Computed values

DFT-PBEsol gives diffusion of the pair of substitutional O and a vacancy on N sites along the (0001) twin boundary in WC-type TaN (remark: not checked against measurements) a defect segregation energy, E_seg, from the TaN bulk to the boundary (negative for attraction) of -1.88 eV.